Pd substituting for Cu in V3Cu2 (I4/mmm) (1 in 10) was studied in GGA-PBEsol, where its substitution energy equals -0.68 eV. Within r²SCAN, a neutral Te-on-Se antisite (site 2 of 3) in Pb4Sn2Se3Te3 (P1) (24-atom cell, from the pure elements) (remark: doubtful: it includes the strain energy of another functional's geometry) is found to have an E<sub>f</sub> of 0.47 eV. Within r²SCAN, the (110) surface plane of CoIrSiTi (F-43m, cubic) (4.2 Å film) (remark: not the ground state) is found to have a γ<sub>surf</sub> of 2.07 J m⁻². The (101) surface of VNi (P4/nmm) (10.3 Å film) was studied in r²SCAN+rVV10, where its γ<sub>surf</sub> equals 3.50 J m⁻². Within GGA-PBEsol, Mo<sub>3</sub>TaTi<sub>2</sub> (P3m1, trigonal) (remark: without LO-TO splitting) is found to have a top zone-centre optical mode of 279 cm^-1. The (010) surface plane of AgCl<sub>7</sub>Cs<sub>2</sub> (I4/mmm, tetragonal) (15.1 Å film) was studied in r²SCAN+D4, where its γ<sub>surf</sub> equals 0.17 J m⁻². Within PET-MAD-S 1.6 (machine-learned potential), Ge<sub>2</sub>MgSrZn (I-4m2, tetragonal) is found to have a lowest ω<sub>opt</sub>(Γ) (< 0 if imaginary) of 65.62 cm^-1. Neutral I<sub>Br</sub> in BrH<sub>2</sub>ISr<sub>2</sub> (P4mm, tetragonal) (24-atom cell, from the pure elements) was studied in HSE (remark: doubtful: it includes the strain energy of another functional's geometry), where its E<sub>f</sub> equals 0.69 eV. Within GGA-PBEsol, the (10-11) surface plane of AlFe<sub>3</sub>Ge (R-3m, rhombohedral) (16.8 Å film) is found to have an average nearest-neighbor distance of 2.419 Å, a slab thickness between the outermost nuclei of 15.85 Å and a shortest interatomic contact of 2.348 Å. Within r²SCAN, Au<sub>Ni</sub> in MgNiSi (P4/nmm, tetragonal) (1 in 8) is found to have a substitution energy of 1.06 eV. Within HSE, CaRb<sub>2</sub>S<sub>4</sub>Zn<sub>2</sub> (C2/m, monoclinic) is found to have a formation enthalpy of -1.39 eV/atom. Within LC-ωPBE, neutral Va<sub>Ba</sub> (6-fold site) in Ba<sub>3</sub>N<sub>2</sub>NiO (P4/mmm, tetragonal) (28-atom cell) (remark: doubtful: the k-mesh, or the interpolation on it, may be too coarse) is found to have a computed largest spacing between adjacent energy levels near the Fermi level of 2.219 eV and a computed gap between the highest occupied and lowest unoccupied levels of 1.615 eV. Within HSE, Ge substituting for N in La5NO2S4 (P-1) (1 in 4) is found to have a computed largest spacing between adjacent energy levels near the Fermi level of 0.925 eV, a computed gap between the highest occupied and lowest unoccupied levels of 0.721 eV, a total spin magnetic moment of the cell of 1 Bohr magnetons and a largest atomic spin magnetic moment of 0.375 Bohr magnetons. Au<sub>Pt</sub> in Pt<sub>2</sub>Yb (Fd-3m, cubic) (1 in 16) was studied in rMS-RPBEl (remark: doubtful: it includes the strain energy of another functional's geometry), where its substitution energy equals 0.52 eV. Within r²SCAN, a neutral La vacancy in LaCo2BP (I4mm) (25-atom cell) is found to have a N(E) within ~0.4 eV of E<sub>F</sub> of 0.541 states/eV per atom. The (100) surface plane of Sb<sub>2</sub>SnSr<sub>2</sub> (P4/mbm, tetragonal) (8.2 Å film) was studied in DFT-LDA, where its N(E) within ~0.2 eV of E<sub>F</sub> equals 0.534 states/eV per atom.